DFT results

crystal & system & method & remark & surface stress f$_{xx}$ (x along the 5.11 Å cell edge, tensile > 0) [N/m] & surface stress component perpendicular to the 5.11 Å axis (positive in tension) [N/m] & absolute shear surface stress along the 5.11 Å lattice vector [N/m] \\
\hline
unsupported (011) nanosheet comprising 8 cationic layers of m-Hf$_{0.5}$Zr$_{0.5}$O$_2$ (P21/c) & alternating Hf/Zr layers, coverage of 3 NH$_3$ per 38 Å² surface cell on each side & r2SCAN+rVV10 & not checked against measurements & -0.95 & 0.88 & 0.37 \\